First-principles data

## Fm-3m K2PdCl6(111) on R-3m Bi2Te2Se(0001)
r2SCAN+rVV10 with HSE06 band edges results
valence offset (film less substrate): -1.81 eV

## Cu_i at the Si₀.₇₅Ge₀.₂₅/Si(110) heterointerface, areal density 1.19 × 10¹⁴ cm⁻²
HSE06 results
remark: the alloy is an ordered stand-in
energy relative to the main interface site (as an interstitial, in the interior of Si): 0.01 eV
energy relative to the main interface site (as an interstitial, in the interface): 0.00 eV
energy relative to the main interface site (as an interstitial, in the interior of Si0.75Ge0.25): 0.06 eV

## InAs(110)/SrIn₂P₂(101̄0) interface
r2SCAN+rVV10 with HSE06 band edges results
valence offset (film less substrate): -0.96 eV
conduction offset (film less substrate): -1.67 eV

## LaOF(100)/C-type Pr₂O₃(110) interface
r2SCAN+rVV10 with HSE06 band edges results
remark: 4f levels left out
valence offset (film less substrate): -0.18 eV
conduction offset (film less substrate): 1.17 eV